[rev-vdW-DF2] the reaction Ta(CH3O)5(NH2)* → Ta(CH3OH)(CH3O)4(NH)* on N-terminated ε-TaN(10-11) (remark: this method missed its lab check; the barrier may be far too high, as the path may not begin at the reactant's lowest pose; only an estimate, as no saddle converged): activation barrier from the adsorbed reactant = 0.83 eV
[rev-vdW-DF2] NbBr5(ads) → NbBr4(ads) + Br(ads) on NbSi2(10-12) (Si termination, H precoverage 9.8 nm⁻²), 1.53 nm² of surface per periodic cell (remark: this method missed its lab check on clean surfaces' barriers; the surface itself rearranges; the layer rearranges into a higher form than its reference, and a lower one may exist; it may split as it lands): activation barrier from the adsorbed reactant = 0.12 eV
[r2SCAN+rVV10//rev-vdW-DF2] surface reaction cyclo[CCCH2CH2CCH(O)CH2CH2](ads) → cyclo[CCCH2CH2CH(O)CCH2CH](ads) + H(ads) on Ir(100) (remark: the same calculation in rev-vdW-DF2 missed its lab check): activation barrier from the adsorbed reactant = 0.64 eV
[rev-vdW-DF2] dissociation of adsorbed (CH3)2NNH2 into adsorbed CH3N(CH2)NH2 and H on PF3-precovered Mo(110) (3.6 PF3 per nm²), 1.12 nm² of surface per periodic cell (remark: this method missed its lab check on clean surfaces' barriers): activation barrier from the adsorbed reactant = 0.63 eV, energy of the transition state less that on the clean surface, both relative to the gas = -0.31 eV